{"compound": "pristine platinum (111) surface", "system": "one impact of a neutral 6.8 eV Xe atom, incident at 30° from the normal, on a line that passes 1.11 Å from Pt at the top and 1.77 Å from Pt at the top, slab at 0 K, depths below the host's highest atom, negative above it", "method": "r2SCAN molecular dynamics", "remark": "one trajectory, not a mean", "nearest-neighbor distance dNN of the projectile at 159.7 fs [angstrom]": 2.74, "nearest-neighbor distance dNN of the projectile at 201.7 fs [angstrom]": 3.18, "nearest-neighbor distance dNN of the projectile at 237.7 fs [angstrom]": 3.48, "nearest-neighbor distance dNN of the projectile at 309.7 fs [angstrom]": 4.21, "nearest-neighbor distance dNN of the projectile at 345.7 fs [angstrom]": 4.63}